First-principles data

Calculations on the hydrogen-hydrogen pair (Hᵢ–Hᵢ) in c-BN (charge 0, atom: B with 2 H at 1.09 to 1.44 Å and 3 N at 1.54 Å, 1.1 Å from the defect) with HSE06 ΔSCF on r²SCAN geometries (remark: such values missed their lab check, which had only other elements) yield a ΔBE(B 1s) vs. defect-free bulk of -1.55 eV.